Calculated properties

Formula & Symmetry & Theory & Atomic volume [Å³/atom] \\
\hline
TiNbSe4 & No. 10 & r2SCAN+rVV10 & 22.6 \\
ordered Pd7In0.5Ga0.5 & No. 123 & r²SCAN & 15.1 \\
La6RhPd3 & No. 14 & r²SCAN & 30.1 \\
CuFe2Se4 & No. 227 & r²SCAN & 19.6 \\